DFT results

ordered Rb₀.₅Na₀.₅O₄I in #166
functional: revPBE+D3(BJ)
calculated Eg (direct): 1.802 eV

HfSiZr₂O₈ in #121, in the unit cell of HfTiZr₂O₈
functional: PBEsol
calculated Eg (direct): 4.282 eV

calcium dichloride, 2D sheet, biaxial in-plane strain ε = -1.2%
functional: GLLB-SC
calculated Eg (direct): 10.26 eV

lead monoxide, 2D sheet
functional: r2SCAN
remark: doubtful: two programs disagree under PBEsol
calculated Eg (direct): 2.981 eV

Ge₂SiN₄ in #11, (001) plane strained biaxially by +2%
functional: HSE06@PBE
calculated Eg (direct): 4.468 eV

Pb₃STe₂ in #139
functional: LDA (VWN)
calculated Eg (direct): 0.170 eV

ScZnAlC₂ (scandium zinc aluminum carbide) in #115, pressure: 1.5 GPa
functional: revTPSS
calculated Eg (direct): 0.483 eV

AlB3N3P in Pmm2, at 3 GPa
functional: PBEsol+D3
calculated Eg (direct): 1.193 eV